Compound & Space group & Method & Lowest zone-center optical phonon frequency (negative if imaginary) [cm-1] \\
\hline
ReMoWS9 & P3m1, No. 156 & DFT-PBE & -71.95 \\